When the band of the rock of CH3 bonded to C (mixed with the antisymmetric Hf-O stretch of O bonded to C and Hf; the 4th highest in wavenumber of 5 such; one mode per cell) at the reacting site after the step O-H* + Hf(OiPr)4 → O-Hf(OiPr)3* + iPrOH on alpha-cristobalite SiO2 (101) surface carrying 4.9 × 10¹⁴ single silanols/cm² (cell area 1.6 nm²) is calculated with r²SCAN+rVV10 (remark: the product may have lower forms), the contribution of the assigned motion to the band is 50 %.